Calculated properties

* LiMoO8P2 [P21/c], -1.5% [100] uniaxial strain: DFT (LDA) calculated band gap 0.00 eV
* GeBiSb3S7 [P3m1]: DFT-r2SCAN electron effective mass 0.23 m_0
* HfO2 [P42/nmc]: HSEsol calculated band gap 6.21 eV; vs observed: HfO2 (phase not stated): band gap 5.5 eV
* BaFe2S4 [P6322]: DFT-PBE magnetic moment 0.00 μB/atom